1. gaseous Si(CF3)2, name: bis(trifluoromethyl)silicon: ωB97X-D3(BJ) Si–C distance (center to ligand) 1.967 angstrom, bond angle ∠(C–Si–C) 94 deg
2. polar orthorhombic (Pca21) HfO2 with Ti on 6.25% of the cation sites, (001) film at +1% biaxial strain, one quasi-random Hf30Ti2O64 cell: DFT (LDA) (remark: not checked against measurements) a 5.222 angstrom, cell length b 5.008 angstrom, c-axis length 4.951 angstrom
3. clean Mo(110), reaction [C4H9S]* + GaCl3 → Cl* + [C4H9S]GaCl2* at a full inhibitor layer of butanethiol (bound by BuSH → C4H9S* + ½ H2; 5.9 per nm²), less one molecule per cell,, 1.54 nm² supercell: rev-vdW-DF2//r2SCAN+rVV10 (remark: not checked against measurements; the top may be a constrained point on the way into the layer) E$_{TS}$ relative to the separated reactants 0.18 eV
4. compacted amorphous SiO$_{2}$, one Kr atom, lowest-energy interstitial site of one cell, centre 2.42 Å from the nearest pristine host atom, shortest contact with the host Kr···O 2.82 Å: PBE0-D3(BJ) on r2SCAN+rVV10 geometries (remark: not checked against measurements; the glass is a bond-switching model) E$_{sol}$ (vs. free gas, < 0 if bound) 0.60 eV
5. IGZO (space group R3m, no. 160), substitutional antimony on the gallium site, modeled as ordered, net charge +2 per defect, ignoring phonon scattering by free carriers, mean over all directions: PBEsol (partly with r2SCAN force constants) + T-matrix and Boltzmann transport (remark: the same calculation in r2SCAN missed its lab check on dopants that give free carriers; the defect's scattering is probably a little low; the real, disordered material conducts heat much less well) κ$_{ph}$ (T = 300 K, n$_{def}$ = 1 × 10¹⁷ cm⁻³) 23.2 W m⁻¹ K⁻¹, lattice thermal conductivity (LTC) with 1 × 10^18 defects/cm^3 at T = 300 K 23.2 W m⁻¹ K⁻¹, phonon thermal conductivity at 300 K and a defect density of 1 × 10¹⁹ cm⁻³ 22.9 W m⁻¹ K⁻¹, κ$_{L}$ at 300 K with 1 × 10²⁰ defects/cm³ 20.5 W m⁻¹ K⁻¹, 300 K lattice thermal conductivity at a defect density of 1E21 cm-3 13.3 W m⁻¹ K⁻¹
6. gadolinium-doped zinc blende AlN, 8.33 at.% on the cation sublattice, zero pressure, one Al$_{44}$Gd$_{4}$N$_{48}$ SQS: DFT (LDA) (remark: not checked against measurements) total energy difference with respect to the wurtzite phase 52.8 meV per formula unit
7. V_Si near the interface of a pseudomorphic Si$_{0.5}$Ge$_{0.5}$ epilayer on Si(001), d = 0.7 Å into Si from interface 1, site coordinated by 1 Ge and 3 Si atoms: HISS (remark: one site in one model; the defect moves or rebonds away from this site; the same calculation in HSE06 missed its lab check) thermodynamic charge-state transition energy (-1/-2) from the valence band top of Si$_{0.5}$Ge$_{0.5}$ 0.79 eV
8. aqueous [Pd(C3H4N2)(H2O)3]²⁺, square planar, singlet, ligand bound by 1 ring N, protonated at ring N; ligand, in any protonation state: pyrazole: ωB97M-V/SMD//B3LYP-D4 with 12 explicit outer waters total outer-water charge (IAO) 0.55 e
9. polar dissociation of an isolated FeF$_{2}$(CO)$_{2}$ molecule to FeF(CO)$_{2}$⁺ and F⁻ by electron impact: r2SCAN-D4//ωB97X-D3(BJ) (remark: not checked against measurements) 0 K thermochemical limit for the reaction 9.08 eV
10. wurtzite Al0.75Sc0.25N with Y on 8.33% of the cation sites, (0001) film at +3% biaxial strain, one quasi-random Al32Sc12Y4N48 cell: r2SCAN+rVV10 mass density 3.505 g/cc, effective polar phonon frequency (⊥ c) 559 cm-1, effective polar phonon frequency along c 427 cm-1
11. trimolybdenum silicide (space group Pm$\bar{3}$n, no. 223), vacancies created by randomly removing Si atoms, Si-site fraction 12%, overall site fraction 3.1/100: r2SCAN on PBEsol geometries g(E$_{F}$), electronic density of states per atom at the Fermi level 0.47 states/(eV atom)
12. SiH3Cl adsorbed on bare Si(100), with buckled dimers (p(2×2)), coverage 0.85 per nm², reacted: split into SiH3 (on Si) and Cl (on Si), 1 Si-Cl bond opened: HSE06-D3//r2SCAN+rVV10 (remark: the same calculation in r2SCAN+rVV10 missed its lab check; other products may be lower) reactive adsorption energy relative to the gas-phase molecule (negative = exothermic) -2.44 eV
13. hafnium-doped wurtzite Al$_{0.75}$Sc$_{0.25}$N (6.25% of the cation sites) with 2.08% compensating cation vacancies, film orientation (0001), -3% biaxial strain, single quasi-random Al$_{32}$Sc$_{12}$Hf$_{3}$N$_{48}$ supercell, mono-domain: DFT (LDA) (remark: not checked against measurements) piezoelectric coefficient e$_{33}$ 2.13 C m⁻², piezoelectric coefficient e$_{31}$ -0.81 C m⁻², piezoelectric coefficient e$_{15}$ -0.47 C m⁻², e31,f -2.00 C m⁻²
14. gaseous Ag(nacnac), nacnac: N,N'-dimethyl-2,4-pentanediiminato: ωB97M-V//PBE0-D3(BJ) ground-state multiplicity 1
15. clean RuAl(110) surface, C atom (bonded to O and Mo; one of 3 alike) of intact adsorbed Mo(CO)6, adsorbate coverage of 1.00 per nm²: r2SCAN on r2SCAN+rVV10 geometries (remark: at best metastable, as a reacted form is lower) Q$_{Bader}$ of C (ground state) 0.95 e, C Bader charge (core-hole state, incl. hole charge) 0.31 e, adsorbate Bader electron gain in the core-hole state (overstates charge transfer) 0.91, spread of initial-state C 1s binding-energy shifts over like sites (maximum minus minimum) 0.11 eV
16. Ti vacancy in a stack of amorphous SiO2 between TiN(001) electrodes with 1.7 more O per nm², at interface 1 in the electrode's terminating plane, bound to 5 N, defect density 8.6×10¹³ per cm²: DFT-r2SCAN (remark: one site in one model; not checked against measurements) formation energy at the electrode's Fermi level (against hcp Ti) 3.66 eV
17. dissociation of adsorbed CH$_{2}$CHCH(CH$_{2}$)O into adsorbed CH$_{2}$CHCHCH$_{2}$ and O on Ir(111): harmonic transition-state theory on optB88-vdW//rev-vdW-DF2 (remark: the same calculation in rev-vdW-DF2 missed its lab check on barriers) base-10 logarithm of the forward reaction rate constant in s⁻¹ at 200 °C 2.8, base-10 logarithm of the forward reaction rate constant in s⁻¹ at 300 °C 4.7, base-10 logarithm of the forward reaction rate constant in s⁻¹ at 400 °C 6.0, base-10 logarithm of the per-site reverse rate constant in s⁻¹ at 300 °C and unit coverages 0.7
18. CoSi2, (113) surface, fluorite structure, unreconstructed, terrace ending in a whole Si-Co-Si layer, vicinal to (111), second lowest-energy edge termination in PBEsol at midway chemical potentials, whose least coordinated atom is Si with 5 neighbours, stoichiometric: DFT-PBEsol (remark: not checked against measurements) E$_{surf}$ 2.36 J m⁻²
19. the aqueous equilibrium [Mn(H2O)6]²⁺ + NH3 ⇌ [Mn(NH3)(H2O)6]²⁺: ωB97M-V/SMD//B3LYP-D4 with no outer waters (remark: this method missed its lab check; the method's mean absolute error on like measurements is 8.1 log units) log10 of the stability constant at 25 °C 0.0, standard Gibbs free energy of reaction at 25 °C -0.1 kJ mol⁻¹
20. Al$_{2}$Sc (space group Fd$\bar{3}$m, no. 227), Sc_Al–Al_i defect pair, most stable configuration found: RPBE + dilute-defect thermodynamics (remark: not checked against measurements) E$_{f}$^eff (300 °C, stoichiometric) 4.25 eV, E$_{f}$^eff (300 °C, 0.2 at.% excess Al) 5.17 eV, E$_{f}$^eff (300 °C, 0.2 at.% excess Sc) 3.34 eV
21. MoO$_{2}$Cl$_{2}$* → MoO$_{2}$Cl* + Cl* on the Mo/N-terminated β-Mo$_{2}$N(001) surface: harmonic transition-state theory on RPBE//rev-vdW-DF2 (remark: it probably has a faster way to split) base-10 logarithm of the forward reaction rate constant in s⁻¹ at 200 °C 9.2, base-10 logarithm of the forward reaction rate constant in s⁻¹ at 300 °C 9.8, base-10 logarithm of the forward reaction rate constant in s⁻¹ at 400 °C 10.3, base-10 logarithm of the per-site reverse rate constant in s⁻¹ at 300 °C and unit coverages 11.7, log10 of the reaction probability per incident gas molecule at 300 °C 0.0
22. zincblende gallium(III) arsenide (space group F$\bar{4}$3m, no. 216), substitutional silicon on the arsenic site adjacent to a vacancy on the arsenic sublattice, charge 0, atom: Ga with 1 Si at 2.34 Å and 2 As at 2.42 Å, 2.3 Å from the defect: DFT-r2SCAN QTAIM atomic charge of Ga in the ground state 0.37 e, change in Ga Bader charge relative to the perfect crystal -0.30 e
23. rutile titania (space group P4$_{2}$/mnm, no. 136), hydrogen interstitial, charge 0, spin 1/2, about C1 symmetry, nucleus: Ti with 6 O at 1.91 to 2.00 Å, 3.5 Å from the atom with the most spin: r2SCAN on HSE06 geometries (remark: hardly checked against measurements for such a metal; much of the isotropic part may be the PAW potential's error; the orbital term is left out, and may be large; in a test radical the isotropic part was over 25% off the all-electron value) A$_{iso}$(⁴⁷Ti) -2.58 MHz
24. the gas-phase dissociation Nb(OEt)2⁻ → Nb(OEt)⁻ + OEt: ωB97M-V//ωB97X-D3(BJ) (remark: not checked against measurements; a structure keeps a stray imaginary mode) energy change on dissociation at 0 K 4.96 eV
25. monoclinic hafnium dioxide (space group P2$_{1}$/c, no. 14), iron interstitial, charge +2, spin 2, about Ci symmetry, nucleus: Hf with 7 O at 2.04 to 2.22 Å, 2.99 Å from the atom with the most spin, mean of 2 alike: r2SCAN on HSE06 geometries Voronoi atomic spin population ρ -0.001 electrons
26. gas-phase electron–SiH$_{2}$(OH)$_{2}$ collision process yielding the SiH(OH)$_{2}$⁺ fragment ion, a neutral H atom and 2 free electrons: PBE0-D3(BJ)//ωB97X-D3(BJ) (remark: not checked against measurements) 0 K thermochemical limit for the reaction 10.75 eV
27. surface step CH$_{3}$CCC(CH$_{3}$)O(ads) → CH$_{3}$C(O)CCCH$_{2}$(ads) + H(ads) on CsCl-structured RuSi(110) with mixed Ru/Si termination: rev-vdW-DF2 C-H bond length in the transition state (breaking bond) 1.66 angstrom, imaginary frequency of the transition state (magnitude, rigid slab) 716 cm-1, q$_{ads}$(TS), net Bader charge -1.67 e, ZPE difference between transition state and initial state -0.13 eV
28. amorphous In-Ga-Zn-O (In:Ga:Zn = 1:4:1), In atom (neighbours O at 2.08, 2.21, 2.25, 2.27 and 2.30 Å; nearest metal Ga at 2.76 Å; 2.13 Å from the defect) with the most spin in its sphere at an O vacancy (charge +1; the missing O was bonded to 1 In, 2 Ga and 1 Zn; nearest metals In at 2.1 Å, Ga at 2.4 Å, Zn at 2.6 Å, Ga at 2.8 Å and Zn at 3.2 Å): LAK on r2SCAN geometries (remark: not checked against measurements; a learned potential made the glass; the isotropic part lacks core polarization; this form is never the stable one in HSE06) a$_{iso}$(¹¹⁵In) 3669 MHz, principal value of A(¹¹⁵In) with the smallest magnitude 3575 MHz, principal value of A(¹¹⁵In) with the second-largest magnitude 3579 MHz, ¹¹⁵In HFCC (largest-magnitude principal component) 3853 MHz
29. the gas-phase dissociative electron attachment e⁻ + MoO2Cl2(py) → MoO2Cl(py) + Cl⁻, py: pyridine: B2GP-PLYP-D3(BJ)//ωB97X-D3(BJ) (remark: not checked against measurements) 0 K thermochemical limit for the reaction 0.02 eV
30. loss of one H atom from adsorbed CH$_{4}$ to the surface, forming CH$_{3}$* and H*, on Al-terminated CuAl$_{2}$(001) (θ phase): harmonic transition-state theory on optB88-vdW//rev-vdW-DF2 (remark: the same calculation in rev-vdW-DF2 missed its lab check on barriers) base-10 logarithm of the forward reaction rate constant in s⁻¹ at 200 °C -3.8, base-10 logarithm of the forward reaction rate constant in s⁻¹ at 300 °C -1.3, base-10 logarithm of the forward reaction rate constant in s⁻¹ at 400 °C 0.4, base-10 logarithm of the per-site reverse rate constant in s⁻¹ at 300 °C and unit coverages 0.9, log10 of the reaction probability per incident gas molecule at 300 °C -12.4
31. amorphous ternary oxide containing indium and zinc in a mole ratio of 1 to 2, In atom (bonded to 6 O; 3.82 Å from the defect) at interstitial H (charge -1; as a hydroxyl; nearest metals Zn at 2.4 Å, Zn at 2.5 Å, In at 2.6 Å, In at 2.6 Å and In at 2.8 Å): LAK on r2SCAN geometries (remark: such values missed their lab check, which had only other elements; a learned potential made the glass; it may ionize in a larger cell; metals trap two of the electrons, and in HSE06 such forms are almost never as stable as charge +1; includes a lasting rearrangement of the glass) ¹¹⁵In C_Q 296 MHz
32. monoclinic zirconium oxide (space group P2$_{1}$/c, no. 14), substitutional iridium on the zirconium site, charge -1, atom: O with 3 Zr at 2.07 to 2.13 Å, 2.9 Å from the defect: r2SCAN ΔSCF (remark: such values missed their lab check) ΔE$_{B}$(O 1s) relative to the same site in the perfect lattice -0.85 eV, O 1s binding energy minus its site-averaged value in the defect-free lattice -0.63 eV, initial-state contribution to the O 1s core-level shift relative to the same site in the perfect crystal -0.82 eV, core-hole screening component of the oxygen 1s XPS chemical shift vs. the same crystallographic site in the defect-free crystal -0.03 eV